Computed values

- AgAlTe2 in I-42d, Ti substituting for Al, 25% Ti: rVV10 M_tot per cell 1 μB, maximum spin magnetic moment on a single atom 0.859 μB
- hexagonal Ba2Ag2AsSb in P-6m2, No. 187, substitutional germanium impurity at the arsenic site, on 1 of 4 sublattice sites: r2SCAN+SOC substitutional energy 1.43 eV
- rhombohedral LaRu2NiGa4 (10-10) in R-3m, No. 166, 3.6 Å thick film: r²SCAN electron work function 3.85 eV
- trigonal Nb2W2S7Te in P3m1, No. 156, substitutional antimony impurity at the tungsten site (site 2 of 2), on 1 of 6 sublattice sites: r2SCAN+D3(BJ) N(E) within ~0.4 eV of E_F 0.479 states/eV per atom
- tetragonal YZr2Zn in P4mm, No. 99, neutral zinc-site vacancy, supercell size: 32 atoms: GGA-PBEsol N(E) within ~0.4 eV of E_F 1.083 states/eV per atom
- Sn2SSe3 in Cm, sheet, 2 layers: DFT-LDA (remark: doubtful) VBM depth below vacuum 6.16 eV
- monoclinic calcium metaniobate (CaNb2O6) in C2/m, No. 12: r²SCAN (remark: doubtful) hole eff. mass (directional harmonic avg.) 1.507 m₀
- cubic silicon(IV) oxide (SiO2) in Im-3m, No. 229, neutral oxygen-site vacancy (site 1 of 2), supercell size: 24 atoms, chemical potential limit: Si-rich: r²SCAN formation enthalpy 1.87 eV
- Sr4ZnIn3 in P4/mmm, (110) surface, 8.3 Å film: HSE electron work function 3.08 eV
- tetragonal NaTaN2 (110) in I-42d, No. 122, 11.3 Å thick film: HSE calculated band-gap energy 1.91 eV
- monoclinic In3Al3P5Sb in Cm, No. 8, neutral aluminum-site vacancy (next to 3 P and 1 Sb), 36 atoms per supercell, pure elements as reference: HSE (remark: doubtful: it includes the strain energy of another functional's geometry) formation enthalpy 3.78 eV
- Cu2MnGeS4 in I-42m, Cd substituting for Cu, 1 in 8: PBEsol+DMFT largest paramagnetic-state d-shell local moment at long times 4.739 μB, maximum short-time (τ = 0) d-shell moment 4.768 μB
- hexagonal CaC12 in P6/mmm, No. 191, free-standing 2D crystal, 2-layer: r²SCAN electron work function 3.50 eV
- orthorhombic Ga5As3Se3 in Pmm2, No. 25, substitutional sulfur impurity at the arsenic site (site 1 of 2), on 1 of 12 sublattice sites: r²SCAN substitutional energy 0.71 eV
- SnGeSi5C in I-4: PBE0 excess enthalpy over a mechanical mixture of I-4 Ge2Si5C and I-4 Sn2Si5C -16.63 meV per atom
- monoclinic ordered ZnSe0.5Te0.5 in Cm, No. 8, substitutional sulfur impurity at the tellurium site (site 2 of 3), on 1 of 9 sublattice sites: r²SCAN substitutional energy -0.67 eV
- rutile germanium(IV) oxide in P4_2/mnm, No. 136, substitutional niobium impurity at the germanium site, on 1 of 16 sublattice sites: r2SCAN+rVV10 (remark: doubtful: it includes the strain energy of another functional's geometry) substitutional energy -1.96 eV
- tetragonal CaCu4P2 (001) in P4_2/mnm, No. 136, 9.4 Å thick film: SOGGA electron work function 4.08 eV
- L12 PtNi3 (111) in Pm-3m, No. 221, 6.2 Å thick film: GGA-PBEsol electron work function 5.32 eV
- LaHg2 in P6/mmm, (11-20) surface, 5.0 Å film: PET-OMAD-S (machine-learned potential) surface energy σ 0.77 J/m^2
- tetragonal Mg4RhCu3 in P4/mmm, No. 123, substitutional gold impurity at the rhodium site, on 1 of 4 sublattice sites: GGA-PBEsol N(E) within ~0.4 eV of E_F 0.359 states/eV per atom
- tetragonal Ta3Ir4Al in P4/mmm, No. 123: GGA-PBEsol average volume per atom 15.0 Å^3/atom
- D019 MoCo3, substitutional gold impurity at the molybdenum site, on 1 of 6 sublattice sites: r2SCAN+rVV10 (remark: doubtful: it includes the strain energy of another functional's geometry) substitutional energy 1.43 eV
- tetragonal MgMnSi (100) in P4/nmm, No. 129, 9.5 Å thick film: r²SCAN (remark: doubtful) electron work function 4.14 eV